Simulation summary

bare NiSi(010), in the setting Pnma, whose b is the shortest axis, surface Ni atom (bonded to 4 Si, and to C of the adsorbate; 0.1 Å above the adsorbate-free surface's top heavy atom) beside intact adsorbed Co(CO)3(NO), coverage 0.89 per nm²
functional: RPBE ΔSCF on r²SCAN+rVV10 geometries
remark: its lab check passed, but had no case like this; the thin slab distorts; the surface is metastable, as it has a lower form; partly dissociated, with a bond stretched by over 18%; a bond of the surface opens
Ni 2p3/2 relative binding energy (substrate line set to zero): -0.44 eV